Simulation summary

clean monoclinic HfO2(-111), reaction WCl5 → WCl4* + Cl* (dissociative adsorption), slab model with a 1.31 nm² lateral cell
functional: rev-vdW-DF2//r2SCAN+rVV10
remark: r2SCAN+rVV10 missed its lab check on barriers
activation energy with respect to the adsorbed reactant: 0.42 eV
energy of the transition state above the separated reactants: -2.74 eV
reverse activation barrier Ea(rev): 0.53 eV

amorphous Si2N2O terminated with 1.7 NH2, 3.4 OH and 3.4 NH groups per nm², etch step (*N)(*O)2Si(NH2) + H2O(g) → (*O)2Si(NH2)(OH) + *NH (H2O breaking the Si-N back bond), cleavage of the 1.72 Å bond of the Si initially coordinated by O at 1.63 and 1.64 Å and N at 1.71 and 1.72 Å, cell area 1.18 nm²
functional: HSE06-D3(BJ)//r2SCAN+rVV10
remark: not checked against measurements; its edge-sharing tetrahedra may be unusually reactive; one patch of a glass that a learned potential made; one site of one small amorphous model; the surface is metastable, as it has a lower form
energy of the product state with respect to the non-interacting reactants: 0.06 eV

Ge (germanium), As-vacancy complex (VGe–AsGe), net magnetization 0 μB (q = -1), 1 μB (q = -2)
functional: HISS
remark: the spin is unsure; such values missed their lab check
Franck–Condon shift dFC in charge state -1, from the geometry of charge state -2: 0.09 eV
SHR in charge state -1, from the geometry of charge state -2: 8.9
effective harmonic phonon energy of the q = -1 potential energy curve in the -1/-2 configuration coordinate diagram: 10 meV
Franck–Condon shift dFC in charge state -2, from the geometry of charge state -1: 0.12 eV
SHR in charge state -2, from the geometry of charge state -1: 11
effective harmonic phonon energy of the q = -2 potential energy curve in the -1/-2 configuration coordinate diagram: 11 meV

substitutional carbon defect (C_Si) near the SiO2-on-SiC interface (4H polytype, (1-100) plane), interface 1, depth 2.7 Å into a-SiO2, 4 oxygen neighbors
functional: HSE06
remark: one site in one model
total spin moment in charge state -2: 0.00 Bohr magnetons
length of the shortest bond formed by the C atom, with O, charge state -2: 1.457 Å
IAO-based partial atomic charge on C at total charge -2: 0.11 e

HfZrO4 (Pc), Ga on Hf's site next to Y on Zr's site, polar orthorhombic phase, Hf and Zr in alternate (001) planes, charge -1, spin 1/2, about C1 symmetry, nucleus: O with 2 Hf at 2.03 to 2.23 Å and 1 Zr at 2.18 Å, 2.51 Å from the atom with the most spin
functional: r2SCAN on HSE06 geometries
remark: this charge is never the stable one; the sign means little, as η is near 1
CQ(¹⁷O): 1.90 MHz

CH3CH(CH2)CH3 detachment step on Al–Ir-terminated IrAl(110) (AlCp(CH3CH(CH2)CH3)2* → AlCp(CH3CH(CH2)CH3)* + CH3CH(CH2)CH3*)
functional: harmonic transition-state theory on optB88-vdW//rev-vdW-DF2
remark: the same calculation in rev-vdW-DF2 missed its lab check on barriers; an adsorbate's ring lies on the surface, and has nearly left its metal
log10 of the forward rate constant in s⁻¹ at 200 °C: 8.0
log10 of the forward rate constant in s⁻¹ at 300 °C: 8.9
log10 of the forward rate constant in s⁻¹ at 400 °C: 9.6
log10 of the backward rate constant in site⁻¹ s⁻¹ at 300 °C and unit coverages: 4.8

gas-phase dissociation Nb(iPr)Cl4⁺ → NbCl4⁺ + iPr
functional: ωB97M-V//ωB97X-D3(BJ)
remark: not checked against measurements
dissociation energy at 0 K: 0.81 eV

hydroxylated anatase TiO2(001), with 4.7 terminal OH per nm², Si atom (in C7H18NSi, which has no bond to the surface; bonded to N and 3 C) of reacted trimethyl(pyrrolidino)silane (turned into C7H18NSi (with H from the slab, with no bond to the surface)), coverage 0.78 per nm²
functional: PBEsol ΔSCF on r2SCAN+rVV10 geometries
remark: not checked against measurements; the real surface's full reconstruction is left out; other products may be lower
core-level Si 2p3/2 binding-energy shift (relative to Si bonded to N and 3 C in gaseous SiMe3(NC4H8)): 1.53 eV

HfS2 (P-3m1) with P on 2.08% of the S sites (6.2×10²⁰ cm⁻³), bulk layered material, ordered neutral dopants, lattice constants fixed at pristine r2SCAN+rVV10 values, SOC neglected
functional: LAK on r2SCAN+rVV10 geometries
remark: not checked against measurements
calculated bandgap of the undoped material: 1.620 eV
calculated energy gap between the highest occupied and lowest unoccupied bands of the doped cell on the k-point mesh: 0.530 eV

product complex of the gas-phase ligand exchange Cu(iPr-amd) + Al(C2H5)3 → Cu(C2H5) + Al(iPr-amd)(C2H5)2, singlet; iPr-amd: N,N'-diisopropylacetamidinate
functional: ωB97X-D3(BJ)
molar entropy at 298 K and 1 bar referenced to the isolated reactants: -210.1 J/(mol K)
Cu···Al separation in the additional bonding contact between the reactants: 2.46 Å
order of the additional copper-aluminum bond between the two reacting species from Mayer analysis: 0.23
Cu···C separation in the additional bonding contact between the reactants: 2.09 Å
order of the additional copper-carbon bond between the two reacting species from Mayer analysis: 0.45
Cu···H separation in the additional bonding contact between the reactants: 1.97 Å

gas-phase dissociative ionization e⁻ + Y(OH)(OiPr)2 → Y(OiPr)2 + OH⁺ + 2 e⁻
functional: B2GP-PLYP-D3(BJ)//ωB97X-D3(BJ)
remark: not checked against measurements
thermochemical threshold at 0 K: 18.14 eV

(0001)-oriented β-Si3N4 with 6.0 OH and 6.0 NH surface species per nm², loss peak (mostly the N-H stretch of hydrogen-bonded NH bonded to two Si) in the infrared difference spectrum (after less before, reacting groups only, field normal to the surface, 20 cm-1 line width) of the step O-H* + Hf(NMe2)4 → O-Hf(NMe2)3* + HNMe2, computational cell 1.5 nm² in area
functional: r2SCAN+rVV10
remark: not checked against measurements; the product may have lower forms
integrated IR intensity of a single line as high as the loss peak, per cell: 9.9 km/mol

a-InGaO (In:Ga = 1:5), O atom (bonded to 3 Ga; 2.43 Å from the defect) (the lower in coupling of 2 such) at an O vacancy (charge +2; the missing O was bonded to 1 In and 2 Ga; nearest metals Ga at 2.2 Å, Ga at 2.4 Å, Ga at 2.8 Å, Ga at 2.8 Å and In at 2.9 Å)
functional: LAK on r2SCAN geometries
remark: such values missed their lab check; a learned potential made the glass; the sign means little, as η is near 1
electric quadrupole coupling constant C_Q of the O-17 nucleus: -5.31 MHz

gas-phase dissociative ionization e⁻ + SbCl2(NEt2) → SbCl2 + NEt2⁺ (rearranged) + 2 e⁻
functional: B2GP-PLYP-D3(BJ)//ωB97X-D3(BJ)
remark: not checked against measurements
thermochemical threshold at 0 K: 7.51 eV

amorphous multicomponent oxide with In, Ga and Zn cations in a mole ratio of 1:1:4, H atom (neighbours Zn at 1.63 Å (which has 3 O), Zn at 1.67 Å (3 O); nearest O at 2.41 and 2.85 Å) at an O vacancy with one H 3.4 Å away (charge -1; as H on metal; the missing O was bonded to 1 Ga and 2 Zn; the metals nearest to the vacant site are Zn at 1.6 Å, Zn at 1.7 Å, Zn at 2.1 Å, Zn at 2.2 Å and Zn at 3.3 Å)
functional: LAK on r2SCAN geometries
remark: such values missed their lab check, which had only other elements; a learned potential made the glass; it may ionize in a larger cell; metals trap two of the electrons, and in HSE06 such forms are almost never as stable as charge +1; includes a lasting rearrangement of the glass
quadrupolar coupling C_Q(²H): 0.081 MHz
EFG asymmetry parameter η: 0.20

a Ge dangling bond (backed by three Si) near the interface of SiO2 on relaxed Si0.75Ge0.25(001), 0.5 Å into the Si0.75Ge0.25 from interface 2, total charge +1, reaction: Ge-H + H in a bond of the channel → bare Ge + H2
functional: HSE06
remark: one path at one site in one model; may include a change elsewhere in the stack; this method missed its lab check
backward barrier: 0.67 eV

cubic TiC (titanium(IV) carbide) (Fm-3m), F hopping between interstitial positions, stable configuration: substitutional F plus the C it ejects, evaluated at the highest-energy saddle for three-dimensional diffusion, 1 C and 3 Ti around F, host C shifted out of lattice positions
functional: r2SCAN
remark: rough, from a coarse k-mesh
relaxation volume ΔV_rel: 13.2 Å³

gaseous CoHF, name: fluorohydridocobalt
functional: binary-encounter-Bethe (BEB) theory on Hartree-Fock orbitals with an ωB97M-V threshold
remark: not checked against measurements
Maxwellian EII rate coefficient at kT_e = 2 eV: 6.7e-17 m³/s
Maxwellian EII rate coefficient at kT_e = 3 eV: 6.6e-16 m³/s
Maxwellian EII rate coefficient at kT_e = 5 eV: 4.9e-15 m³/s
Maxwellian EII rate coefficient at kT_e = 10 eV: 2.8e-14 m³/s

amorphous In-Ga-Zn oxide (In:Ga:Zn = 2:1:2), O atom (bonded to 1 In, 1 Ga and 1 Zn; 2.54 Å from the defect) at an O vacancy (charge +2; the missing O was bonded to 2 In and 1 Zn; nearest metals In at 1.7 Å, In at 2.4 Å, Zn at 2.8 Å, Ga at 3.1 Å and Zn at 3.5 Å)
functional: LAK on r2SCAN geometries
remark: such values missed their lab check; a learned potential made the glass; the sign means little, as η is near 1
electric quadrupole coupling constant C_Q of the O-17 nucleus: -4.64 MHz

a shorted capacitor of polar (Pca21) Hf0.5Zr0.5O2 (001) between Ti-ended TiN(111) electrodes, 8 cation planes thick, ordered alloy, rock-salt TiN strained to fit the film, abrupt single-domain model, polarization counted from cubic fluorite, with Mo in place of the metal of the electrode's first plane at its top interface, polarized toward the top interface, planes counted from the interface that the polarization points away from
functional: r2SCAN+rVV10
remark: not checked against measurements
layer-averaged cation Bader charge (cation layer 1): 2.24 e
layer-averaged cation Bader charge (cation layer 2): 2.66 e
layer-averaged cation Bader charge (cation layer 3): 2.67 e
layer-averaged cation Bader charge (cation layer 4): 2.67 e
layer-averaged cation Bader charge (cation layer 5): 2.67 e
layer-averaged cation Bader charge (cation layer 6): 2.67 e

H-covered InN(0001), reaction GaCl(g) + H* → GaHCl* (insertion in a surface bond) at a surface In atom, H on three top atoms in four, 1.30 nm² cell
functional: RPBE//r2SCAN+rVV10
remark: not checked against measurements
activation energy with respect to the adsorbed reactant: 1.15 eV
energy of the transition state above the separated reactants: 0.20 eV
reverse activation barrier Ea(rev): 1.13 eV

N vacancy with added H near the Al2O3/GaN(0001) interface, depth 0.9 Å in the GaN, N-polar (000-1) face against Al2O3, interface 2
functional: HSE06
remark: one site in one model; includes a wider rearrangement of the stack; the passivant doesn't stay bonded at the defect; an unsure charge correction; not checked against measurements
reaction energy ΔE of passivation by atom exchange with H2 molecules, for a Fermi level in the middle of the GaN band gap (ΔE < 0 if exothermic): -0.05 eV

vacant O site near the amorphous Al2O3/monolayer MoS2 interface, depth 2.1 Å in a-Al2O3 from interface 1, 3-fold Al-coordinated site, EF = EV(1L-MoS2), O2 molecule as reference
functional: r2SCAN+rVV10
remark: one site in one model; a nearby site is lower; a lower state of another sort isn't counted; includes a wider rearrangement of the stack; not converged with the cell's size; an unsure charge correction; a lower structure may be missing; not checked against measurements
formation energy of the +2 charge state: 3.43 eV

polar orthorhombic (Pca21) ZrO2 with Sc on 12.5% of the cation sites and Mo on 6.25% of the cation sites, stress-free, one quasi-random Zr26Sc4Mo2O64 cell, lowest unconstrained path found for polarization reversal in 32 formula units
functional: HSE06 on r2SCAN+rVV10 geometries
remark: not checked against measurements
switching barrier Eb: 6.1 meV per formula unit